Mg at the Cu(111)/Ti(0001) coincidence interface (one solute per 0.66 nm² of interface, lattice-matched at 4:3 surface cells with a 30° twist, mismatch strain of -0.6% and -0.6% taken up by Ti) was studied in r2SCAN (remark: not checked against measurements; an idealized interface, with no sites tried inside the Ti; the conductor would break within itself first), where its free-surface segregation energy from a substitutional site in bulk Cu (negative if bound) (solute on the Ti fracture surface) equals -0.34 eV. The reaction 1/2 Br2(g) → Br(surface) on Ru(0001) slab, initially bare, with Br surface coverage of 4.0 atoms per square nanometre (periodic surface cell, 0.76 nm² in area) was studied in r2SCAN+rVV10 (remark: this method missed its lab check), where its mean reaction energy (from zero up to this coverage) equals -2.77 eV and its mean reaction energy (from 1.3 per nm² up to this coverage) equals -2.78 eV. The reaction Mo(CO)6 → Mo(CO)5* + CO at a full inhibitor layer of (dimethylamino)trimethylsilane (bound by SiMe3(NMe2) + H* → SiC3H9* + C2H7N; 2.7 per nm²) on amorphous Al2O3 with 7.2 OH per nm² (1.11 nm² cell) was studied in HSE06-D3(BJ)//r2SCAN+rVV10 (remark: not checked against measurements; one patch of a glass that a learned potential made; the slab has a lower form), where its reaction energy (from the separated reactants to the adsorbed products) equals 1.51 eV. The crystal surface cut parallel to the (3 2 -1) plane of WSi2 (C11b structure, unreconstructed, vicinal to (110), second lowest-energy edge termination in PBEsol at midway chemical potentials, whose least coordinated atom is Si with 5 neighbours, with 1 more Si atom per period than the crystal and its terraces would have) was studied in RPBE on rescaled PBEsol geometries (remark: not checked against measurements), where its work function equals 4.62 eV. Within r2SCAN+rVV10, an O atom (bonded to O and 3 Mg of the surface) of reacted atomic O (turned into HO2 (with OH from the slab, on Mg)) on hydroxylated MgO(111) surface with 13.1 bridging OH groups per nm² (adsorbate coverage of 1.09 per nm²) (remark: other products may be lower) is found to have a bond length O-O (to the surface) of 1.45 Å, a bond length O-Mg (to the surface) of 2.02 Å and a height above the adsorbate-free surface's top heavy atom of -0.1 Å. Within LAK on r2SCAN geometries, an O atom (bonded to 4 Zn at 1.95 to 2.04 Å) (the lower in coupling of 2 such) in amorphous In-Zn-O with In:Zn = 1:5 (defect-free, melt-quenched sample 1) (remark: such values missed their lab check; a learned potential made the glass) is found to have a quadrupole coupling C_Q of ¹⁷O of -2.04 MHz. Within transition-state theory on r2SCAN+rVV10 (no better than guessing on published processes), the initial uptake of tetrakis(dimethylamido)titanium with no inhibitor on model native CuO_x surface (Cu2O(100), 5.6 bridge-bonded OH per nm²) relative to an amorphous SiO2 surface (4.1 OH per nm²) (at 10 Pa precursor) (remark: this method missed its lab check on sticking probabilities; first steps on ideal surfaces, not a film's selectivity; one patch of a glass that a learned potential made; the slab has a lower form; this approach missed its lab check on selectivity; uptake on SiO2 may be too high) is found to have a log10 of the uptake rate on oxidised Cu over that on SiO2 (150 °C) of 0.0, a log10 of the uptake rate on oxidised Cu over that on SiO2 (250 °C) of 0.0 and a log10 of the uptake rate on oxidised Cu over that on SiO2 (350 °C) of 0.1. Within r2SCAN molecular dynamics, one impact of a neutral 50 eV Ne atom on bare monoclinic HfO2(-111) (incident along the normal, aimed at a point 0.1 Å from the highest Hf atom, on a line that passes 1.69 Å from O at the top and 0.10 Å from Hf 0.9 Å below the top, slab at 0 K, depths below the host's highest atom, negative above it) (remark: the pseudopotentials make the closest collision's repulsion too high; one trajectory, not a mean) is found to have a kinetic energy of the projectile (at 19 fs) of 30.03 eV, a kinetic energy of the projectile (at 22.8 fs) of 32.20 eV, a kinetic energy of the projectile (at 26.5 fs) of 32.33 eV and a kinetic energy of the projectile (at 30.2 fs) of 32.32 eV. A loss peak (mostly the O-H stretch of hydrogen-bonded OH bonded to Si) in the infrared difference spectrum (after less before, reacting groups only, field normal to the surface, 20 cm-1 line width) of the step O-H* + O-HfCl3* → (O)2HfCl2* + HCl (earlier: HfCl4 binds at O-H and loses Cl as HCl) on a-SiO2 with 4.1 surface OH sites per nm² (computational cell 1.5 nm² in area) was studied in r2SCAN+rVV10 (remark: not checked against measurements; one small patch, and a learned potential made the glass; the product may have lower forms), where its infrared intensity lost (per cell, as that of one line of the same height) equals 18 km/mol. the breakup of the free negative ion Li(OH)⁻ into OH and a singly charged lithium anion was studied in ωB97M-V//ωB97X-D3(BJ) (remark: not checked against measurements; more diffuse functions might bind the anion more), where its dissociation energy at 0 K equals 3.99 eV. CsCl-type ScAg (orientation-averaged, single crystal, diffuse surface scattering (p = 0)) was studied in PBEsol + a Boltzmann size-effect model (remark: not checked against measurements; its bulk resistivity comes from a calculation that missed its lab check), where its square-wire resistivity at 295 K (5 nm wide) equals 41.4 μΩ cm, its square-wire resistivity at 295 K (10 nm wide) equals 30.7 μΩ cm, its square-wire resistivity at 295 K (20 nm wide) equals 25.6 μΩ cm and its square-wire resistivity at 295 K (50 nm wide) equals 22.8 μΩ cm. Within optB88-vdW//r2SCAN+rVV10, the reaction Ru(tmm)(CO)3 → Ru(tmm)(CO)2* + CO* (Ru(tmm)(CO)3 = tricarbonyl(trimethylenemethane)ruthenium) at a full inhibitor layer of hexanethiol (bound by HexSH → C6H13S* + ½ H2; 6.1 per nm²), less one molecule per cell, on clean Cu(111) (1.48 nm² of surface per supercell) (remark: not checked against measurements; an unconfirmed saddle; the inhibitors move aside, over an unknown barrier) is found to have a transition-state energy (relative to the separated reactants) of 2.44 eV, an activation barrier (from the adsorbed state) of 3.19 eV and a shift of the transition-state energy by the inhibitor (inhibited less uninhibited surface, each at its best site) of 2.48 eV. Within r2SCAN, a pair made of a C dopant on a N site and an interstitial O atom in β-Si3N4 (q = -1, 3-fold coordinated N site, host N–Si bond lengths 1.73–1.74 Å) (remark: such values missed their lab check) is found to have an initial-state N 1s binding-energy shift from the perfect crystal (mean over 2 atoms 2.5 Å from the defect's centre) of -1.07 eV, an initial-state N 1s binding-energy shift from the perfect crystal (mean over 2 atoms 2.8 Å from the defect's centre) of -0.52 eV, an initial-state N 1s binding-energy shift from the perfect crystal (one atom 3.2 Å from the defect's centre, the lower in value of 2 sorts there) of -0.77 eV, an initial-state N 1s binding-energy shift from the perfect crystal (mean over 2 atoms 3.2 Å from the defect's centre, the higher in value of 2 sorts there) of -0.47 eV, an initial-state N 1s binding-energy shift from the perfect crystal (mean over 2 atoms 3.5 Å from the defect's centre) of -0.46 eV and an initial-state N 1s binding-energy shift from the perfect crystal (one atom 3.6 Å from the defect's centre) of -0.26 eV. Within PBEsol, the Σ5 (210)[001] symmetric tilt grain boundary in fcc Ir (uniaxial strain along the GB normal at 0 K with no lateral strain, 30-site bicrystal supercell, shortest dimension 3.9 Å, 13 Å between GBs, E_cut = 450 eV, zero strain at the clean bicrystal length, positive in tension) (remark: not fully relaxed; a rearranged structure's, as it has already given way in part) is found to have a normal stress (at 10.5% strain) of 21.1 GPa and a normal stress (at 12% strain) of 19.6 GPa. Within r2SCAN-D4//ωB97X-D3(BJ), the gas-phase ion-pair formation e⁻ + Co(EtCp)H → CoH⁺ + EtCp⁻ + e⁻ (remark: not checked against measurements) is found to have a thermochemical threshold energy at 0 K of 9.81 eV. Within transition-state theory on rev-vdW-DF2//r2SCAN+rVV10, the reaction Si-H* + GaEt3 → Si-GaEt2* + C2H6 (ligand exchange on a hydrogen-ended surface) on Si(100)-2×1 fully terminated by H–Si–Si–H dimers (simulation box cross-sectional area: 1.18 nm2) (remark: not checked against measurements) is found to have a log10 of the rate constant of crossing the barrier in s⁻¹ (from the adsorbed state, 100 °C) of 0.9, a log10 of the rate constant of crossing the barrier in s⁻¹ (from the adsorbed state, 200 °C) of 3.4, a log10 of the rate constant of crossing the barrier in s⁻¹ (from the adsorbed state, 300 °C) of 5.0 and a log10 of the rate constant of crossing the barrier in s⁻¹ (from the adsorbed state, 400 °C) of 6.2. the dissociative attachment of a free electron to WOBr3 (gas phase, products WBr3⁻ and O) was studied in CCSD(T)//ωB97X-D3(BJ) (remark: not checked against measurements; a large triples correction), where its thermochemical threshold energy at 0 K equals 5.00 eV. A Si atom (bonded to 3 C and Cl) of intact adsorbed SiMe3Cl on clean W(110) (adsorbate coverage of 0.88 per nm²) was studied in r2SCAN on r2SCAN+rVV10 geometries (remark: at best metastable, as a reacted form is lower), where its Bader charge of Si (ground state) equals 2.78 e. Lu-substituted polar orthorhombic HfO2 with Lu on 18.8% of cation sites and 4.69% of the O sites vacant to compensate it (fully relaxed, single Hf26Lu6O61 SQS) was studied in PBEsol (remark: not checked against measurements; the polar phase is strongly distorted; a more distorted form of the stress-free polar phase is lower), where its Hill bulk modulus equals 201 GPa and its Hill shear modulus equals 83 GPa. gaseous NbF4(NHMe) (name: tetrafluoro(methylamido)niobium) was studied in ωB97M-V//ωB97X-D3(BJ), where its change in the anion's energy on relaxing from the neutral's geometry equals -0.57 eV. the dissociation of adsorbed BO into adsorbed B and O on Al-terminated Al3Ti(110) was studied in harmonic transition-state theory on optB88-vdW//rev-vdW-DF2 (remark: the same calculation in rev-vdW-DF2 missed its lab check on barriers), where its log10 of the forward rate constant in s⁻¹ (200 °C) equals 0.4, its log10 of the forward rate constant in s⁻¹ (300 °C) equals 2.6 and its log10 of the forward rate constant in s⁻¹ (400 °C) equals 4.1. substitutional Cl at the O site in amorphous In2O3 (4-fold O site, pre-defect In–O distances 2.06/2.13/2.21/2.44 Å) was studied in DD-PBE0 (remark: a learned potential made the glass; not checked against measurements; one site in one model), where its reaction energy of filling the O vacancy (negative if favourable) (from ½Cl2, charge 0 when empty and +1 when filled, Fermi level at the conduction band minimum) equals -1.35 eV. A Li dopant on a Ga site in wurtzite GaN (charge 0, spin 1, about Cs symmetry, nucleus: Ga with 4 N at 1.92 to 1.94 Å, 1.94 Å from the atom with the most spin, mean of 3 alike) was studied in DD-PBE0 on HSE06 geometries (remark: the isotropic part lacks core polarization), where its isotropic ⁶⁹Ga hyperfine coupling a equals -49.3 MHz and its axial ⁶⁹Ga hyperfine coupling b (A∥ = a + 2b) equals 0.84 MHz. Within LAK, LaCu2Sn2 (space group #129) (cell and coordinates from the r²SCAN meta-GGA) is found to have a product ρλ of resistivity and mean free path (constant mean free path, along a) of 15.0 ×10⁻¹⁶ Ω m², a product ρλ of resistivity and mean free path (constant mean free path, along c) of 25.3 ×10⁻¹⁶ Ω m² and a product ρλ of resistivity and mean free path (constant mean free path, from the conductivity's mean over directions) of 17.4 ×10⁻¹⁶ Ω m².